Ag2AlAsS4 in P1, #1 (+1.6% biaxial strain in the (001) plane) was studied in HISS (remark: doubtful: the cells may differ in a second way, such as a distortion that only some of them made, so their differences needn't come from the stated change), where its calculated energy band gap equals 3.03 eV.